crystal, symmetry, functional, remark, "speed of sound (shear waves, polycrystal) [km s⁻¹]", elastic-constant Debye temperature T_D [K]
orthorhombic CuAgCr2Sn2Se8, Imm2, PET-OMat-S (machine-learned potential), -, 2.058, 239.7
tetragonal CoNi2, I41/amd, PBEsol, -, 3.541, 538.4
orthorhombic AlGaBi2O8, Immm, PBEsol, -, 3.261, 479.4
trigonal LiMnIrO6, P312, PBEsol, doubtful, 2.490, 375.6
monoclinic Ti3Co3NiPtAl2, Cm, PET-OMat-S (machine-learned potential), -, 2.648, 373.4
monoclinic K2Zn2ScInCl12, C2, PET-MAD-S 1.6 (machine-learned potential), -, 1.892, 207.5
tetragonal CrPd2Ag, P4/mmm, r²SCAN, -, 2.360, 316.4
BaSrRu2Ir2O12, C2, MACE-MPA-0 (machine-learned potential), -, 2.193, 295.8
orthorhombic Ti2V10Cr3Mo, Pmmm, PET-OMat-S (machine-learned potential), -, 1.593, 226.9
monoclinic Cd2ZnHg5S2Te6, Cm, Stillinger-Weber (force field), -, 1.579, 168.7
orthorhombic Rh6CuAg7, Amm2, MACE-MPA-0 (machine-learned potential), -, 2.111, 279.8
monoclinic Zr5Ti3Cd4Au4, Pm, PET-OMat-S (machine-learned potential), -, 2.011, 247.0
orthorhombic NaMg2AlSe2S2, Fmm2, PBEsol, -, 2.127, 246.8
cubic V12IrRh3, Fm-3, MACE-MPA-0 (machine-learned potential), -, 3.148, 441.6
monoclinic Nb2Pt2Ag3Pd5, Cm, PET-MAD-S 1.6 (machine-learned potential), -, 2.135, 283.9
monoclinic Sr2Pd4InGa, C2/c, PET-OMat-S (machine-learned potential), -, 1.757, 203.9
hexagonal Al6Sb5As, P-62m, MACE-MPA-0 (machine-learned potential), -, 1.861, 220.2
Mg2CdSc3Ta3, Fmm2, PET-OMat-S (machine-learned potential), -, 1.888, 229.8
triclinic Mg3MnSn2Br18, P-1, MACE-MPA-0 (machine-learned potential), -, 1.652, 176.2
monoclinic K3RbAuBr2Cl, Pm, PBEsol, -, 1.465, 148.0
orthorhombic Pt3ZnPb2, Cmcm, PBEsol, -, 1.428, 177.8
triclinic TiNbTa8Mo2, P-1, PET-OMat-S (machine-learned potential), -, 1.823, 235.1
triclinic Li3AgCd2Ge2Se6Te2, P1, PET-OMat-S (machine-learned potential), -, 1.739, 192.4
NbV2Cr21, C2/m, MACE-MPA-0 (machine-learned potential), -, 3.863, 557.0